First-principles data

Compound	Symmetry	Method	Result
ZnCo2InSe4	P-42m	r2SCAN meta-GGA	transport spin polarization for the optimal current direction 0.0 %; largest altermagnetic band splitting 0.00 eV; average altermagnetic spin splitting 0.000 eV; altermagnetic (AM) stabilisation energy ΔE = min(E_non-AM) − min(E_AM) -158.2 meV per magnetic atom
LiSb(BO3)2	Pc	r2SCAN meta-GGA	formation enthalpy -2.15 eV per atom
NaMn3O4	Pc	r2SCAN meta-GGA	theoretical smallest valence-to-conduction band separation at the same k-point 0.60 eV
Ho3GaS6	Cmc21	r2SCAN meta-GGA	atomic volume 22.5 A^3/atom